Simulation summary

Crystal & Case & Functional & Remark & Result \\
\hline
amorphous SiO2 with 2.1 OSiMe3 and 2.1 OH per nm² & surface C atom (bonded to 3 H, and to Mo of the adsorbate; 1.0 Å below the adsorbate-free surface's top heavy atom) beside reacted MoF6 (split into CH3F5Mo (with CH3 from the slab, with no bond to the surface) and F (on Si)), surface coverage 0.69 nm⁻² & r²SCAN on r²SCAN+rVV10 geometries & one small patch, and a learned potential made the glass; the surface is metastable, as it has a lower form; other products may be lower & Bader atomic charge q(C) in the electronic ground state -0.33 e; Bader charge of C with the core hole (hole charge included) -1.14 e \\
bare RuAl(110) & C atom (bonded to H and 2 C, and to Ru of the surface; one of 2 alike) of intact adsorbed pyrrole, coverage 1.00 per nm² & r²SCAN on r²SCAN+rVV10 geometries & - & Bader atomic charge q(C) in the electronic ground state -0.15 e; Bader charge of C with the core hole (hole charge included) -1.18 e; increase in the adsorbate's Bader electron population with the core hole (an overestimate of the charge transfer) 0.83 \\